First-principles data

HSE06 hybrid DFT predicts that N substituting for O in BaAuO2 (space group P63/mmc) (1 in 16) (remark: doubtful: the cells may be in different spin or electronic states, so their differences needn't come from the stated change) has an electronic density of states near the Fermi level (within about 0.4 eV) of 0.806 states/eV per atom.